DFT results

Measurements on RbCaF3 (cubic perovskite, Pm-3m) find a density of 3.429 g/cm³ (298 K, X-ray density). RbCaF3 (Pnma) was studied in DFT-r2SCAN, where its ρ equals 3.47 g/cm³, its E_hull (compound itself excluded from the hull) equals -9 meV per atom and its cohesive energy equals 4.80 eV/atom.
The (103) surface of Ta5Re3 (P4/mmm) was studied in DFT-r2SCAN, where its specific surface energy equals 3.41 J/m2.
Within r²SCAN's bands fitted to HSE06's (with spin-orbit coupling), Ag2ZnSiO4 (Pc) is found to have an E_g used (HSE06+SOC) of 2.18 eV.
Within DFT-r2SCAN, NbRu6Al5 (Immm) is found to have a 300 K resistivity of 8-nm-wide square nanowires from r2SCAN, corrected for spin-orbit interaction where applicable of 24.7 μΩ·cm, an electron Drude lifetime τ_D at T = 300 K from r2SCAN, with spin–orbit correction if any of 14.6 fs, a phonon contribution to the resistivity at 77 K from Ziman's formula with the r2SCAN functional and any spin-orbit coupling (SOC) correction of 2.29 μΩ·cm, a r²SCAN intraband plasma frequency with spin-orbit coupling correction, if any of 4.19 eV, a (1/ρ)(dρ/dT) of the phonon-limited resistivity at 300 K in r2SCAN with any SOC correction of 0.380 % per K and a maximum-to-minimum directional resistivity ratio from r2SCAN with any spin-orbit coupling correction of 1.67.
Within DFT-r2SCAN, Hf2FeSi2 (C2/m) is found to have a ρ of 9.95 g/cm³, an E_hull (compound itself excluded from the hull) of 8 meV per atom, a cohesive energy of 6.09 eV/atom and a density of states at the Fermi energy of 0.45 per eV per atom.
Within r²SCAN+U, Sm2MnTiO6 (P21/c) (remark: 4f levels left out) is found to have a calculated smallest direct gap of 2.17 eV.
Lu2WO6 (P42/mnm) was studied in DFT-r2SCAN, where its ρ equals 8.98 g/cm³, its E_hull (compound itself excluded from the hull) equals 70 meV per atom and its cohesive energy equals 6.95 eV/atom.
Mg2Cu3Zn (R-3m) was studied in phonons alone in r²SCAN, at 300 K, where its electron mean free path λ at 300 K (r2SCAN) equals 19.5 nm.
olivine LiInGeO4 was studied in DFT-r2SCAN, where its ρ equals 5.25 g/cm³, its E_hull (compound itself excluded from the hull) equals -10 meV per atom and its cohesive energy equals 4.72 eV/atom.
Within DFT-r2SCAN, the (103) surface of MnCoAl2 (P4/mmm) is found to have an electron work function of 4.39 eV.
LiH2PO3 (Pna21) was studied in DFT-r2SCAN, where its bulk modulus K equals 31 GPa.
CuMg2AlSe4 (I-42m) was studied in DFT-r2SCAN, where its enthalpy of formation equals -1.09 eV/atom.
Within DFT-r2SCAN, orthorhombic Co2P is found to have a calculated band-gap energy of 0.00 eV.
Within DFT-r2SCAN, Nb2Fe3Co (P63/mmc) is found to have a largest atom-resolved magnetic moment of 2.62 Bohr magnetons, a magnetic polarization J of 1.27 T, an abs((N_↑ − N_↓)/(N_↑ + N_↓)) at E_F of 18 % and an energy change from FM to the most stable non-FM ordering of 4 meV per magnetic atom.
Hf2PdSb3 (P-4m2) was studied in the Boltzmann equation for a metal (on r²SCAN's electron-phonon coupling, with PBEsol's spin-orbit correction), where its r2SCAN electron mean free path at 300 K, including any spin-orbit correction equals 5.4 nm, its intrinsic (phonon-limited) resistivity ρ_e-ph at T = 300 K (r²SCAN plus SOC correction, if any) equals 43.79 μΩ·cm, its 300 K resistivity of 8-nm-wide square nanowires from r2SCAN, corrected for spin-orbit interaction where applicable equals 53.6 μΩ·cm, its electron Drude lifetime τ_D at T = 300 K from r2SCAN, with spin–orbit correction if any equals 7.6 fs, its resistivity anisotropy ρ_max/ρ_min equals 7.63 and its electrical resistivity due to phonon scattering at 300 K along the least resistive direction equals 31.10 μΩ·cm.
Pt3Au2 (R-3m) was studied in DFT-r2SCAN (remark: the magnetic order is undecided), where its net spin moment equals 0.17 μB per atom.
Within Boltzmann equation in r²SCAN+rVV10, Na2MnS2 (Ibam) is found to have a coherence fraction κ_C/(κ_P + κ_C) at 300 K from r2SCAN BTE calculations of 11.30 % and an average phonon linewidth-to-frequency ratio at 300 K from the Boltzmann transport equation with r2SCAN of 3.90 %.
BaGe2O5 (Cmce) was studied in strained cells' levels (r²SCAN, without spin-orbit coupling), where its hole deformation potential equals 2.4 eV.
orthorhombic SiAs2 (Pbam) was studied in r²SCAN+rVV10, where its lowest zone-center optical phonon frequency equals 20 cm⁻¹, its maximum zone-center phonon frequency with LO-TO splitting equals 445 cm⁻¹ and its static dielectric constant perpendicular to the layers equals 9.09.
Within DFT-r2SCAN, the (211) facet of Os3Ge7 (Im-3m) is found to have an electron work function of 4.60 eV.
NaScCl4 (Pbcn) was studied in Boltzmann equation in r²SCAN, where its coherence fraction κ_C/(κ_P + κ_C) at 300 K from r2SCAN BTE calculations equals 34.32 %, its r2SCAN Boltzmann-transport lattice thermal conductivity anisotropy (highest/lowest direction) at 300 K equals 1.75, its smallest eigenvalue of the κ_L tensor at 300 K (r2SCAN-BTE) equals 0.63 W/(m·K), its average phonon linewidth-to-frequency ratio at 300 K from the Boltzmann transport equation with r2SCAN equals 5.90 %, its κ_l,avg (300 K, phonon BTE, r2SCAN) equals 0.81 W/(m·K) and its average lattice thermal conductivity at 300 K for a grain size of 20 nm (r2SCAN) equals 0.63 W/(m·K).
Sc2ZrN3 (Immm) (wavelength: 633, thickness: 10) was studied in DFT-PBEsol, where its a* (CIE 1976 L*a*b*) equals -16, its b* equals -17, its CIELAB chroma equals 24, its solar absorptance of a flat surface equals 44 %, its daylight transmittance at a film thickness of 10 nm equals 83 % and its spectral width of the hyperbolic region equals 0.00 eV.
Within r²SCAN+rVV10, the (21-31) facet of Y3ScO6 (R-3) is found to have a specific surface energy of 1.55 J/m2.
AgFeCl5 (C2/c) was studied in r²SCAN+rVV10, where its largest atom-resolved magnetic moment equals 3.72 Bohr magnetons, its magnetic polarization J equals 0.00 T and its energy change from FM to the most stable non-FM ordering equals -36 meV per magnetic atom.